According to HSE06+BSE, MgSiO₃ ilmenite (+4.5% [11-20]/[0001] shear strain) has a refractive index at 589 nm with excitons of 1.790. As measured, unstrained MgSiO3 (enstatite) has a refractive index of 1.66 (at 589 nm, single listed value).
According to hybrid DFT (HSE06), cubic K₂HfTeO₆ (space group #225) (uniaxially strained by +2.4% along [001]) has a theoretical smallest direct gap of 4.186 eV.
According to optB86b-vdW, Rb2Sn2PSb (space group P3m1) has a hole mass (harmonic mean over directions) of 0.224 m_e.
According to hybrid DFT (HSE06), hexagonal Mo₃Co₂Ni (space group #187) (remark: doubtful; without LO-TO splitting) has a top optical phonon of 269 cm⁻¹.